DFT results

Compound, Space group, System, Method, Remark, Result
BaNa2S2, P-3m1, "P-on-S substitution (PS), 1/12 substitution", r2SCAN, -, substitution energy 3.62 eV
Cs2BrI (110) surface, P4/mmm, film 15.5 angstroms in thickness, PBEsol, -, E_surf 0.14 J/m^2
In3Ga3TeSe5, Pm, -, LDA, doubtful: it includes the strain energy of another functional's geometry, energy relative to the composition-weighted average of InGaTe2 and InGaSe2 in their P2/m forms 12.01 meV atom⁻¹
tantalum disilicide (TaSi2), -, "(0001) surface slab, thickness ≈ 11 Å, Mo substituted for the outermost Ta", r²SCAN+SOC, -, density of states N(E) averaged over approximately EF ± 0.2 eV 0.491 states/eV per atom
chalcopyrite AgAlS2, I-42d, "(110) surface, 4.0 Å film", HSE06, -, ionisation energy 7.01 eV
W2CrMoO12, Cm, -, r²SCAN+rVV10, -, heat of formation -2.03 eV per atom
K2SBr3I3, R3m, -, PBEsol, -, heat of formation -0.86 eV per atom
HfZr2TiN4, P2/m, -, r2SCAN, -, density of states N(E) averaged over approximately EF ± 0.4 eV 0.366 states/eV per atom
CuPt-ordered InAlP2, -, -, PBE, -, heat of formation -0.42 eV per atom
TiSnSe4, P2/m, "two-dimensional structure, 2-layer", LDA, -, energy of cleavage 0.24 J/m^2
Hf5Zr3Si8, C2, -, PBE, -, mean atomic volume 17.3 Å^3/atom
Al6PSb5, Pm, -, PBEsol, -, electron effective mass m* 0.17 m_0